Zn2SnO4 (P4122) doped with 3.1×10^21 cm^-3 Ta on Zn sites (12.5% substitution) (ordered array of neutral impurities, 6 nearest-neighbor O, pure host's r2SCAN lattice, local symmetry 1, spin-orbit coupling neglected) was studied in TASK on r²SCAN geometries (remark: not checked against measurements; its carriers are neither clearly free nor bound), where its theoretical mean energy of the 2nd-lowest spin-minority impurity band within the band gap above the VB edge equals 2.14 eV, its theoretical onset of the second-lowest minority-spin impurity band within the bandgap above E_VBM equals 1.47 eV, its theoretical top of the second-lowest minority-spin impurity band in the band gap, measured from the valence-band maximum equals 2.49 eV, its filling of the second-lowest spin-minority impurity band within the gap equals 100 %, its percentage of the second-lowest minority-spin in-gap impurity band on Ta equals 6 % and its weight of the second-lowest minority-spin in-gap impurity band on the atoms neighboring Ta equals 41 %.